At the ωB97X-D3(BJ) level, gaseous TiCl2I (name: dichloroiodotitanium) shows a distance from central Ti to ligand Cl of 2.187 angstrom, a Ti–I distance of 2.529 angstrom, a Cl–Ti–Cl angle of 121 deg and a θ_Cl-Ti-I of 119 deg.

According to ωB97X-D3(BJ), the activated complex of the bimolecular gas-phase abstraction in which TiCl4 and SiCl3 react to form TiCl3 and SiCl4 (on the doublet potential energy surface) has a Ti···Cl separation in the bond undergoing cleavage of 2.27 angstrom, a Mayer bond order of the breaking Ti–Cl bond of 0.87, a d(Si–Cl) of the forming bond of 2.53 angstrom and a Mayer bond order of the incipient Si···Cl bond of 0.42.

According to ωB97X-D3(BJ), the reactant complex of the gas-phase abstraction TiCl4 + CH3 → TiCl3 + CH3Cl (doublet) has a r(Ti–Cl) of the scissile bond of 2.17 angstrom, a MBO(Ti–Cl) for the bond broken during the reaction of 1.17, a C–Cl separation for the bond created by the reaction of 3.20 angstrom and a MBO(C–Cl) for the bond formed during the reaction of 0.00.

According to ωB97X-D3(BJ), gaseous TiCl(OH)⁻ (doublet, anion of: chloro(hydroxo)titanium) has a Ti–Cl distance of 2.323 angstrom, a Ti–O distance of 1.840 angstrom and a θ_Cl-Ti-O of 179 deg.

At the ωB97X-D3(BJ) level, the abstraction reaction Ti(CH3)Cl3 + H → Ti(CH3)Cl2 + HCl in the gas phase shows a reacting Ti-Cl bond length in reactant 1 of 2.17 angstrom, a MBO(Ti–Cl) for the reacting bond in the first reactant of 1.15 and an atomic charge of Ti in the first reactant from Hirshfeld population analysis of 0.45 e.

At the ωB97X-D3(BJ) level, gaseous TiCl(OEt)⁺ (doublet, cation of: chloro(ethoxo)titanium) shows a Ti–Cl distance of 2.166 angstrom, a Ti–O distance of 1.704 angstrom and a θ_Cl-Ti-O of 128 deg.

According to ωB97X-D3(BJ), the transition state of the gas-phase silylation TiCpCl3 + SiH4 → Ti(SiH3)CpCl2 + HCl (reaction path with spin multiplicity 1) has a Ti···Cl separation in the bond undergoing cleavage of 2.71 angstrom, a Mayer bond order of the breaking Ti–Cl bond of 0.44, a H···Si separation in the bond undergoing cleavage of 2.03 angstrom, a Mayer bond order of the breaking H–Si bond of 0.12, a d(Ti–Si) of the forming bond of 2.64 angstrom and a Mayer bond order of the incipient Ti···Si bond of 0.79.

According to ωB97X-D3(BJ), gaseous TiCl(NMe2)⁻ (doublet, anion of: chloro(dimethylamido)titanium) (remark: a ground state's spin is unsure) has a Ti–Cl distance of 2.319 angstrom, a Ti–N distance of 1.958 angstrom and a θ_Cl-Ti-N of 145 deg.

At the ωB97X-D3(BJ) level, the reactant complex of the gas-phase ligand exchange TiCpCl3 + Al(CH3)3 → Ti(CH3)CpCl2 + Al(CH3)2Cl (singlet) shows a r(Ti–Cl) of the scissile bond of 2.27 angstrom, a MBO(Ti–Cl) for the bond broken during the reaction of 0.93, a r(Al–C) of the scissile bond of 1.97 angstrom, a MBO(Al–C) for the bond broken during the reaction of 1.04, a Ti–C separation for the bond created by the reaction of 4.20 angstrom and a MBO(Ti–C) for the bond formed during the reaction of 0.00.

According to ωB97X-D3(BJ), the product complex of the gas-phase ligand exchange TiCl4 + Al(CH3)3 → Ti(CH3)Cl3 + Al(CH3)2Cl (singlet) has a r(Ti–Cl) of the scissile bond of 2.49 angstrom, a MBO(Ti–Cl) for the bond broken during the reaction of 0.59, a r(Al–C) of the scissile bond of 4.22 angstrom, a MBO(Al–C) for the bond broken during the reaction of 0.00, a Ti–C separation for the bond created by the reaction of 2.02 angstrom and a MBO(Ti–C) for the bond formed during the reaction of 1.22.

At the ωB97X-D3(BJ) level, an intermediate minimum on the potential energy surface for the gas-phase ligand exchange Ti(CH3)Cl3 + BH3 → TiH(CH3)Cl2 + BH2Cl (singlet, both breaking and forming bonds present) shows a r(Ti–Cl) of the scissile bond of 2.46 angstrom, a MBO(Ti–Cl) for the bond broken during the reaction of 0.49, a r(B–H) of the scissile bond of 1.24 angstrom, a MBO(B–H) for the bond broken during the reaction of 0.72, a Ti–H separation for the bond created by the reaction of 2.01 angstrom and a MBO(Ti–H) for the bond formed during the reaction of 0.24.

According to ωB97X-D3(BJ), the abstraction reaction TiCl4 + H → TiCl3 + HCl in the gas phase has a reacting Ti-Cl bond length in reactant 1 of 2.16 angstrom, a MBO(Ti–Cl) for the reacting bond in the first reactant of 1.20 and an atomic charge of Ti in the first reactant from Hirshfeld population analysis of 0.42 e.

According to ωB97X-D3(BJ), the gas-phase silylation Ti(CH3)Cl3 + Si2H6 → Ti(SiH3)(CH3)Cl2 + SiH3Cl has a reacting Ti-Cl bond length in reactant 1 of 2.17 angstrom, a MBO(Ti–Cl) for the reacting bond in the first reactant of 1.15, an atomic charge of Ti in the first reactant from Hirshfeld population analysis of 0.45 e, a second-reactant Si-Si bond length for the bond that reacts of 2.33 angstrom, a Mayer bond order of the reacting Si–Si bond in the second reactant of 0.95 and a partial atomic charge (Hirshfeld) on the reacting silicon of the second reactant of 0.2 e.

At the ωB97X-D3(BJ) level, the gas-phase silylation TiCpCl3 + SiH4 → Ti(SiH3)CpCl2 + HCl shows a reacting Ti-Cl bond length in reactant 1 of 2.21 angstrom, a MBO(Ti–Cl) for the reacting bond in the first reactant of 1.14, an atomic charge of Ti in the first reactant from Hirshfeld population analysis of 0.35 e, an internuclear distance of the reacting H–Si bond in the second reactant of 1.48 angstrom and a Mayer bond order of the reacting H-Si bond in the second reactant of 0.96.

According to PBE0-D3(BJ), gaseous TiCl3(OiPr) has a Ti-Cl internuclear separation (center-ligand) of 2.191 angstrom, a Ti-O internuclear separation (center-ligand) of 1.715 angstrom, an IAO charge on the central Ti of 1.26 e and a central-atom Ti charge from Bader charge analysis of 2.14 e.

At the ωB97X-D3(BJ) level, the gas-phase protolysis TiCpCl3 + CH3OH → Ti(CH3O)CpCl2 + HCl shows a reacting Ti-Cl bond length in reactant 1 of 2.21 angstrom, a MBO(Ti–Cl) for the reacting bond in the first reactant of 1.14, an atomic charge of Ti in the first reactant from Hirshfeld population analysis of 0.35 e, an internuclear distance of the reacting H–O bond in the second reactant of 0.96 angstrom and a Mayer bond order of the reacting H-O bond in the second reactant of 0.98.

According to ωB97X-D3(BJ), the reactant complex of the gas-phase abstraction TiCpCl3 + H → TiCpCl2 + HCl (in the doublet electronic state) has a r(Ti–Cl) of the scissile bond of 2.21 angstrom, a MBO(Ti–Cl) for the bond broken during the reaction of 1.13, a H–Cl separation for the bond created by the reaction of 3.78 angstrom and a MBO(H–Cl) for the bond formed during the reaction of 0.00.

At the ωB97X-D3(BJ) level, the first-order saddle point on the gas-phase ligand-exchange pathway from TiCl4 + SiH2Cl2 to TiHCl3 + SiHCl3 (reaction path with spin multiplicity 1) shows a Ti···Cl separation in the bond undergoing cleavage of 2.39 angstrom, a Mayer bond order of the breaking Ti–Cl bond of 0.64, a Si···H separation in the bond undergoing cleavage of 1.61 angstrom, a Mayer bond order of the breaking Si–H bond of 0.47, a d(Ti–H) of the forming bond of 1.78 angstrom and a Mayer bond order of the incipient Ti···H bond of 0.46.

According to ωB97X-D3(BJ), gaseous TiCl(NMe2)⁺ (doublet, cation of: chloro(dimethylamido)titanium) has a Ti–Cl distance of 2.175 angstrom, a Ti–N distance of 1.797 angstrom and a θ_Cl-Ti-N of 126 deg.

At the ωB97X-D3(BJ) level, the TS of the protolysis TiCl4(g) + CH3CH(CH3)OH(g) → Ti(CH3CH(CH3)O)Cl3(g) + HCl(g) (reaction path with spin multiplicity 1) shows a Ti···Cl separation in the bond undergoing cleavage of 2.69 angstrom, a Mayer bond order of the breaking Ti–Cl bond of 0.48, a H···O separation in the bond undergoing cleavage of 1.28 angstrom, a Mayer bond order of the breaking H–O bond of 0.31, a d(Ti–O) of the forming bond of 1.87 angstrom and a Mayer bond order of the incipient Ti···O bond of 0.77.

At the ωB97X-D3(BJ) level, the activated complex of the insertion Ti(CH3)Cl3(g) + SiH2(g) → Ti(SiH2Cl)(CH3)Cl2(g) (step 2 of the 2-step singlet mechanism) shows a r(Ti–Cl) of the scissile bond of 3.23 angstrom, a MBO(Ti–Cl) for the bond broken during the reaction of 0.12, a Ti–Si separation for the bond created by the reaction of 2.48 angstrom, a MBO(Ti–Si) for the bond formed during the reaction of 0.92, a Si–Cl separation for the bond created by the reaction of 2.08 angstrom and a MBO(Si–Cl) for the bond formed during the reaction of 1.05.

According to ωB97X-D3(BJ), gaseous TiClI⁺ (doublet, cation of: chloroiodotitanium) has a Ti–Cl distance of 2.123 angstrom, a Ti–I distance of 2.452 angstrom and a θ_Cl-Ti-I of 122 deg.

At the ωB97X-D3(BJ) level, the gas-phase ligand exchange TiCl4 + Al(CH3)3 → Ti(CH3)Cl3 + Al(CH3)2Cl shows a reacting Ti-Cl bond length in reactant 1 of 2.16 angstrom, a MBO(Ti–Cl) for the reacting bond in the first reactant of 1.20, an atomic charge of Ti in the first reactant from Hirshfeld population analysis of 0.42 e, an internuclear distance of the reacting Al–C bond in the second reactant of 1.96 angstrom, a Mayer bond order of the reacting Al-C bond in the second reactant of 1.05 and a Hirshfeld atomic charge q(Al) in the second reactant of 0.59 e.

According to ωB97X-D3(BJ), gaseous TiCl(NH2)3⁺ (doublet, cation of: triamidochlorotitanium) has a Ti–Cl distance of 2.158 angstrom, a min. Ti-N distance (centre to ligand) of 1.829 angstrom, a maximum centre-to-ligand Ti–N distance of 2.082 angstrom, a smallest Cl–Ti–N bond angle of 104 deg, a largest Cl–Ti–N bond angle of 117 deg and a min ∠N-Ti-N of 97 deg.